rev-vdW-DF2//r²SCAN+rVV10 predicts that Al(NMe2)3 adsorbed on bare Si(100), with buckled dimers (p(2×2)) (adsorbed as the whole molecule, 0.85 per square nanometre) (remark: the same calculation in r2SCAN+rVV10 missed its lab check; counts from the monomer, though the vapour can be largely dimers) has an adsorption energy (negative if bound) of -3.58 eV. ωB97M-V//r²SCAN+rVV10 predicts that WF6 adsorbed on amorphous SiO2 with 2.1 OSiMe3 and 2.1 OH per nm² (coverage 0.69 per nm², intact) (remark: not checked against measurements; distant slab atoms move, so it may depend on the cell's size; one small patch, and a learned potential made the glass; the surface is metastable, as it has a lower form) has an adsorption energy (negative if bound) of -0.64 eV. rev-vdW-DF2 predicts that Br* on clean Mo(110) (coverage of 0.89 nm⁻²) (remark: the same calculation in r2SCAN+rVV10 missed its lab check) has an adsorption energy (negative if bound) of -4.06 eV and an adsorption energy relative to ½ Br$_{2}$ of -2.82 eV. rev-vdW-DF2//r²SCAN+rVV10 gives MeNH2 adsorbed on hydroxylated α-Al2O3(0001), with 15.3 bridging OH per nm² (adsorbed as the whole molecule, 0.73 per square nanometre) (remark: not checked against measurements) an adsorption energy (negative if bound) of -0.54 eV. ωB97M-V//r²SCAN+rVV10 gives HNEtMe adsorbed on fluorinated monoclinic HfO2(-111), with 18.3 F per nm² (adsorbed as the whole molecule, 0.76 per square nanometre) (remark: not checked against measurements; the surface is metastable, as it has a lower form; a bond of the surface opens) an adsorption energy (negative if bound) of -1.59 eV. ωB97M-V//r²SCAN+rVV10 predicts that CH$_{2}$/m-ZrO$_{2}$($\bar{1}$11) (clean surface) (adsorbed as the whole molecule, 0.75 per square nanometre) (remark: not checked against measurements) has an adsorption energy (negative if bound) of -3.24 eV. optB88-vdW//rev-vdW-DF2 gives Ru(dmpd)2 adsorbed on Ru(0001) (dmpd: 2,4-dimethylpentadienyl) (remark: the same calculation in rev-vdW-DF2 missed its lab check) an adsorption energy E$_{ads}$ (negative = bound) of -1.11 eV and a reaction energy of formation from solid ruthenium, gaseous CH$_{4}$ and gaseous H$_{2}$ of 12.84 eV. RPBE-D3//r²SCAN+rVV10 predicts that NH$_{2}$ adsorbed on H-terminated Ge(100)-(2×1) with one H per dimer atom (adsorbed as the whole molecule, 0.78 per square nanometre) (remark: not checked against measurements; at best metastable, as a reacted form is lower in r2SCAN+rVV10; a bond of the surface opens) has an adsorption energy (negative if bound) of -1.28 eV. rev-vdW-DF2 predicts that CH3C(CH2)NH2 adsorbed on Al-terminated θ-CuAl2(001) (remark: this method missed its lab check) has an adsorption energy E$_{ads}$ (negative = bound) of -1.82 eV and an E$_{f}$ [CH$_{4}$(g)/NH$_{3}$(g)/H$_{2}$(g) reference] of 1.42 eV. r²SCAN+rVV10 predicts that disilazane adsorbed on bare Cu(111) (coverage 1.14 per nm², intact) (remark: this method missed its lab check) has an adsorption energy (negative if bound) of -1.24 eV. RPBE//rev-vdW-DF2 gives SiCl2 adsorbed on Rh(111) (remark: the same calculation in rev-vdW-DF2 missed its lab check) an adsorption energy E$_{ads}$ (negative = bound) of -2.53 eV and an E$_{f}$ [HCl(g)/SiH$_{4}$(g)/H$_{2}$(g) reference] of -2.61 eV. RPBE-D3//r²SCAN+rVV10 gives F atom adsorbed on bare InAs(110) (coverage of 0.64 nm⁻²) (remark: the same calculation in r2SCAN+rVV10 missed its lab check; a self-trapped state could be lower; the gap nearly closes, so it's sensitive to the cell and method) an adsorption energy (negative if bound) of -3.19 eV and an adsorption energy relative to ½ F$_{2}$ of -2.21 eV. vdW-DF2 gives tBuOH adsorbed on bare Ir(111) (adsorbed as the whole molecule, 0.98 per square nanometre) (remark: the same calculation in r2SCAN+rVV10 missed its lab check) an adsorption energy (negative if bound) of -0.59 eV. ωB97M-V//r²SCAN+rVV10 predicts that AlMe2Cl adsorbed on bare bixbyite In2O3(111) (coverage 0.56 per nm², intact) (remark: not checked against measurements; counts from the monomer, though the vapour can be largely dimers) has an adsorption energy (negative if bound) of -3.18 eV. r²SCAN+rVV10 gives atomic S adsorbed on Si0.5Ge0.5(100)-(2×1), with one H on each dimer atom (coverage of 0.82 nm⁻²) (remark: not checked against measurements; one random arrangement of the alloy; a bond of the surface opens) an adsorption energy (negative if bound) of -4.30 eV. ωB97M-V//r²SCAN+rVV10 gives pyridine adsorbed on hydroxylated rutile SnO2(110), with 4.7 terminal OH and 4.7 bridging OH per nm² (coverage 0.78 per nm², intact) (remark: not checked against measurements; depends on the slab's thickness) an adsorption energy (negative if bound) of -0.72 eV. ωB97M-V//r²SCAN+rVV10 gives SiH$_{4}$ adsorbed on a freestanding MoS$_{2}$ monolayer with one S vacancy per 16 top-layer S sites (adsorbed as the whole molecule, 0.72 per square nanometre) (remark: not checked against measurements) an adsorption energy (negative if bound) of -0.23 eV. optB88-vdW//rev-vdW-DF2 gives Si$_{2}$Cl$_{6}$* on Si-terminated t-MoSi$_{2}$(112) (remark: the same calculation in rev-vdW-DF2 missed its lab check) an adsorption energy E$_{ads}$ (negative = bound) of -0.73 eV and an E$_{f}$ [HCl(g)/SiH$_{4}$(g)/H$_{2}$(g) reference] of -5.65 eV. vdW-DF2 predicts that CoCp(CO)2 adsorbed on bare Co(0001) (adsorbed as the whole molecule, 1.19 per square nanometre) (remark: the same calculation in r2SCAN+rVV10 missed its lab check) has an adsorption energy (negative if bound) of -1.19 eV. RPBE-D3//r²SCAN+rVV10 predicts that the H$_{2}$S + bare rutile TiO$_{2}$(110) system (adsorbed as the whole molecule, 0.87 per square nanometre) (remark: not checked against measurements; depends on the slab's thickness) has an adsorption energy (negative if bound) of -0.68 eV. r²SCAN+rVV10//rev-vdW-DF2 predicts that O$_{2}$ adsorbed on the Al/Sc-terminated Al$_{3}$Sc(111) surface (remark: the same calculation in rev-vdW-DF2 missed its lab check; some starts fell apart, so it may be short-lived) has an adsorption energy E$_{ads}$ (negative = bound) of -3.62 eV and a reaction energy of formation from gaseous H$_{2}$O and gaseous H$_{2}$ of 1.35 eV. rev-vdW-DF2//r²SCAN+rVV10 predicts that HCl over fluorinated c-Y$_{2}$O$_{3}$(111) (bixbyite, 9.3 F per nm²) (adsorbed as the whole molecule, 0.52 per square nanometre) (remark: not checked against measurements; one of several forms of this termination; at best metastable, as a reacted form is lower in r2SCAN+rVV10; a bond of the surface opens) has an adsorption energy (negative if bound) of -0.44 eV. r²SCAN+rVV10//rev-vdW-DF2 gives AlF3 adsorbed on Al/Ir-terminated IrAl(110) (remark: the same calculation in rev-vdW-DF2 missed its lab check) an adsorption energy E$_{ads}$ (negative = bound) of -2.48 eV and a reaction energy of formation from solid aluminum, gaseous HF and gaseous H$_{2}$ of -6.27 eV. r²SCAN+rVV10 gives CH$_{4}$ on hydroxylated wurtzite ZnO (10$\bar{1}$0) with 3.0 on-top OH, 3.0 bridging OH and 3.0 co-adsorbed H$_{2}$O molecules per nm² (adsorbed as the whole molecule, 0.75 per square nanometre) (remark: not checked against measurements) an adsorption energy (negative if bound) of -0.22 eV. optB88-vdW//rev-vdW-DF2 predicts that NO adsorbed on the Co/Si-terminated CoSi$_{2}$(110) surface (remark: the same calculation in rev-vdW-DF2 missed its lab check) has an adsorption energy E$_{ads}$ (negative = bound) of -2.15 eV and an E$_{f}$ [NH$_{3}$(g)/H$_{2}$O(g)/H$_{2}$(g) reference] of 1.95 eV. rev-vdW-DF2//r²SCAN+rVV10 gives RuO4 adsorbed on bare amorphous InGaZnO4 (coverage 0.86 per nm², intact) (remark: not checked against measurements; one small patch, and a learned potential made the glass) an adsorption energy (negative if bound) of -0.79 eV. RPBE//rev-vdW-DF2 predicts that SiO adsorbed on the W(110) surface (remark: the same calculation in rev-vdW-DF2 missed its lab check) has an adsorption energy E$_{ads}$ (negative = bound) of -2.78 eV and an E$_{f}$ [H$_{2}$O(g)/SiH$_{4}$(g)/H$_{2}$(g) reference] of -1.42 eV. RPA@PBEsol//r²SCAN+rVV10 gives pyridine adsorbed on bare β-Si3N4(0001) (adsorbed as the whole molecule, 0.67 per square nanometre) (remark: not checked against measurements; the surface is metastable, as it has a lower form) an adsorption energy (negative if bound) of -4.91 eV. r²SCAN+rVV10//rev-vdW-DF2 predicts that CH4 adsorbed on Si-terminated Mo3Si(110) (remark: the same calculation in rev-vdW-DF2 missed its lab check) has an adsorption energy E$_{ads}$ (negative = bound) of -0.16 eV. RPBE-D3//r²SCAN+rVV10 predicts that SiCl$_{4}$ on the GaAs(100) 2×2 reconstruction, As-dimer terminated, one H per dimer (adsorbed as the whole molecule, 0.78 per square nanometre) (remark: not checked against measurements) has an adsorption energy (negative if bound) of -0.42 eV.